N on O's site in amorphous InGaZnO4, mean over 6 sites with 1 In + 1 Ga + 1 Zn around the replaced O
functional: DFT-HSE06
remark: a learned potential made the glass; not checked against measurements, and a related check on crystals missed; the RPA puts such levels lower in energy
transition level (+/-) below Ec: 0.87 eV

cubic In2O3, point defect V_In, charge +2, spin 3/2, on the In site with 6 O at a mean 2.19 Å, about C2 symmetry, nucleus: In with 6 O at 2.13 to 2.23 Å, 2.18 Å from the atom with the most spin, mean of 2 alike
functional: r2SCAN on HSE06 geometries
remark: a lower, rearranged state exists; the state is in doubt; the ground state is unsure
e²Qq/h of ¹¹⁵In: 147 MHz
Voronoi spin population of the atom: -0.007 electrons

Si3N4 in the amorphous state, one Kr atom, at one cell's lowest site, centred 2.33 Å from the nearest atom of the undisturbed glass, closest contact Kr to N 2.60 Å
functional: r2SCAN+rVV10
remark: not checked against measurements; a learned potential made the glass
E(host + dissolved gas) − E(host) − E(free gas): 2.16 eV
ZPE correction to the solution energy: 0.03 eV

Ru(0001)–amorphous SiO2–Ru(0001) junction with O added at an areal density of 1.1 nm⁻², Si atom (bonded to 3 O at 1.63 to 1.67 Å and 1 Si at 2.49 Å; 1.3 Å from the defect's centre; 4.4 Å into the amorphous SiO2 from the electrode's outer plane) at an O vacancy (3.8 Å into the amorphous SiO2 from the electrode's outer plane) in a stack
functional: r2SCAN ΔSCF
remark: atoms' shifts narrowly missed their lab check; one small model of the interface; the oxide's binding energies are probably too high
Si 2p core-level binding energy referenced to EF and calibrated against one experimental peak: 102.60 eV